Calculated properties

Compound; System; Method; Remark; Result
4H-SiC(0001):H surface; neutral Ga atom on Si's site, slab area 0.98 nm² per cell; r2SCAN+rVV10; its k-points omit Γ, so the gap may be too wide; "highest occupied level of the slab (with Ga in the top atomic layer, without that site's H, relative to vacuum) -6.06 eV; lowest unoccupied level of the slab (with Ga in the top atomic layer, without that site's H, relative to vacuum) -3.37 eV"
a-InGaZnO4 (cooling rate 3 K/ps); "Zn atom (bonded to 5 O; 3.56 Å from the defect) at an O vacancy holding one H (charge -1; as H on metal; the missing O was bonded to 2 In, 1 Ga and 1 Zn; nearest metals Zn at 1.7 Å, Ga at 1.7 Å, In at 2.0 Å, In at 2.3 Å and Zn at 3.2 Å)"; DFT (r2SCAN); "such values missed their lab check; a learned potential made the glass; it may ionize in a larger cell; metals trap two of the electrons, and in HSE06 such forms are almost never as stable as charge +1"; "C_Q (e²qQ/h) of ⁶⁷Zn 13.2 MHz; EFG tensor asymmetry 0.89"
gaseous GaF2; name: gallium difluoride; ωB97X-D3(BJ); -; zero-point vibrational energy (ZPVE) 0.094 eV
Ge(111)-H surface; "reaction Si2H6(g) + H* → SiH3* + SiH4(g) (exchange with a surface group; the molecule's Si atom gives one of its own H atoms to the leaving group, and takes the surface's) at a surface Ge atom, periodic surface cell, 1.25 nm²"; transition-state theory on ωB97M-V//r2SCAN+rVV10; "not checked against measurements; a higher saddle may lie on the way"; "log rate (base 10, s⁻¹ per free site) with the gas at 1 Torr as the initial state, at 300 °C -10.1; log rate (base 10, s⁻¹ per free site) with the gas at 1 Torr as the initial state, at 400 °C -8.2; log rate (base 10, s⁻¹ per free site) with the gas at 1 Torr as the initial state, at 500 °C -6.7; log10 of the surface reaction rate constant in s⁻¹, starting from the adsorbed state, at 300 °C -2.4; log10 of the surface reaction rate constant in s⁻¹, starting from the adsorbed state, at 400 °C -0.3; log10 of the surface reaction rate constant in s⁻¹, starting from the adsorbed state, at 500 °C 1.3"
a-In–Ga–Zn–O with cation ratio In:Ga:Zn = 1:3:2; "O atom (bonded to 2 Ga and 1 Zn; 2.84 Å from the defect) at an O vacancy holding one H (charge -1; as H on metal; the missing O was bonded to 3 Ga; nearest metals Ga at 1.4 Å, In at 2.1 Å, Zn at 2.4 Å, Ga at 3.3 Å and Ga at 3.4 Å)"; LAK on r2SCAN geometries; "such values missed their lab check; a learned potential made the glass; metals trap two of the electrons, and in HSE06 such forms are almost never as stable as charge +1"; ¹⁷O QCC (C_Q) 4.91 MHz
SiH3(NiPr2) adsorbed on Si0.5Ge0.5(100)-(2×1), with one H on each dimer atom; coverage 0.82 per nm², intact; r2SCAN+rVV10; one random arrangement of the alloy; "net Bader charge of the adsorbate -0.01 e; vacuum level shift ΔE_vac due to adsorption -0.13 eV"
interstitial H in amorphous In-Ga-Zn oxide (In:Ga:Zn = 2:2:1); 168-atom sample no. 2; HSE06 + transition-state theory with r2SCAN prefactors; "a learned potential made the glass; the activation energy is too high, to judge by measurements"; "log10 of the defect diffusion coefficient in cm²/s for charge state +1 at 100 °C -20.3; log10 of the defect diffusion coefficient in cm²/s for charge state +1 at 200 °C -16.2; log10 of the defect diffusion coefficient in cm²/s for charge state +1 at 300 °C -13.5; log10 of the defect diffusion coefficient in cm²/s for charge state +1 at 400 °C -11.7"
clean Cu(111); one impact of a neutral 15 eV Ar atom, incidence along the surface normal, impact parameters of 0.71 Å and 1.90 Å with respect to two first-layer Cu atoms, surface temperature 0 K, depth counted downward from the top host atom; r2SCAN molecular dynamics; one trajectory, not a mean; "projectile depth in the 1.3 fs snapshot -3.94 angstrom; projectile depth in the 8.9 fs snapshot -3.29 angstrom; projectile depth in the 16.6 fs snapshot -2.64 angstrom; projectile depth in the 24.4 fs snapshot -1.99 angstrom; projectile depth in the 33.1 fs snapshot -1.36 angstrom; projectile depth in the 35.2 fs snapshot -1.25 angstrom"
anatase (titanium dioxide); N-for-O substitution (NO); r2SCAN with HSE06 band edges; this method missed its lab check on levels; "0–0 transition energy for electron capture starting from charge state 0 1.97 eV; lattice relaxation energy for electron capture by the 0 charge state 1.07 eV; mean phonon energy ħω for electron capture at q = 0 66 meV; lower bound on the Huang–Rhys factor S for electron capture in charge state 0 16.3; classical barrier for nonradiative electron capture in the 0 charge state 0.19 eV; spectral width of the emission at T = 300 K (e⁻ capture, initial q = 0) 0.67 eV"
SiH2CH3 on the Si-terminated (110) surface of Mo3Si; -; optB88-vdW//rev-vdW-DF2; the same calculation in rev-vdW-DF2 missed its lab check; formation energy relative to CH4(g), SiH4(g) and H2(g) -0.90 eV
AlCl3 on clean Ir(111); intact molecule, surface coverage 0.98 nm^-2; r2SCAN+rVV10; this method missed its lab check; adsorption energy E_ads, with ½ E(Al2Cl6) as the adsorbate reference -1.55 eV
calcium- and hafnium-codoped wurtzite AlN, with 16.7% and 16.7% of cation sites occupied, respectively; (0001) film, εxx = εyy = +2%, single SQS cell (Al32Ca8Hf8N48); r2SCAN+rVV10; -; "mean basal-plane Born effective charge of N (⊥ c) -2.70 e; average Born effective charge of N along the c axis -2.88 e"